Computed values

crystal; symmetry; system; method; remark; result
Ni2Ga2Al; P-3m1; (11-20) surface, 4.0 Å film; hybrid DFT (HSE06); -; near-Fermi-level density of states (DOS, window half-width ≈ 0.2 eV) 0.464 states/eV per atom
RbIn4I5; -; (100) film, about 11 Å thick ({310} on the underlying cubic axes), with Tl for the outermost In; DFT (PBEsol); -; computed lowest direct bandgap 1.885 eV
VSnS3Te; P3m1; -; DFT (LDA); -; "near-Fermi-level density of states (DOS, window half-width ≈ 0.4 eV) 0.466 states/eV per atom; spin polarization P close to the Fermi level 63.02 %; highest spin magnetic moment among all atomic sites 1.208 μ_B"
Mn3Al10; P63/mmc; As_Al (12-fold site), 1 in 20; DFT (r2SCAN); doubtful; ΔE_sub 0.64 eV
Cs2U2O7; C2/m; neutral O vacancy (3-fold site), 33-atom cell, from the pure elements; DFT (PBEsol); -; E_f 5.12 eV
TiAl5(010) surface; C2/m; 12.8 Å film; v2-sregTM; -; WF 4.00 eV
In3Ga3AsP5; Pm; -; DFT (PBEsol); -; electron effective mass 0.08 m0
Hf3Zr2TaN6; P3m1; -; DFT (PBEsol); -; "near-Fermi-level density of states (DOS, window half-width ≈ 0.4 eV) 0.278 states/eV per atom; Hill shear modulus 171.7 GPa; VRH-averaged elastic modulus E 429.2 GPa; C11 546.0 GPa; C12 152.2 GPa; C13 153.7 GPa"
WTe2; P-6m2; sheet, 3 layers; hybrid DFT (HSE06); -; CBM depth below vacuum 3.56 eV
ZrTaC2(100) surface; P4/nmm; 9.6 Å film; r²SCAN+SOC; doubtful; near-Fermi-level density of states (DOS, window half-width ≈ 0.2 eV) 0.388 states/eV per atom
Nb3W2Mo4(10-10) surface; P-3m1; 7.8 Å film; DFT (r2SCAN); -; E_surf 3.27 J/m²
tricopper silicide; C2/m; In_Si, 1 in 8; DFT (PBEsol); -; near-Fermi-level density of states (DOS, window half-width ≈ 0.4 eV) 0.299 states/eV per atom
TiHfTaSe6; P3m1; V_Se^× (site 3 of 6), 36-atom cell; DFT (LDA); -; near-Fermi-level density of states (DOS, window half-width ≈ 0.4 eV) 0.511 states/eV per atom
BaRhAg2In4; R-3m; (11-20) surface, 6.9 Å film; hybrid DFT (HSE06); -; WF 3.80 eV
In3GaSe3S; Pmc21; -; r²SCAN+D3(BJ); -; orientationally averaged effective hole mass (harmonic average) 0.279 m0
Sr2ZnTeO6; C2/m; Cl substituting for O (5-fold site), 1 in 24; DFT (PBEsol); -; ΔE_sub 2.84 eV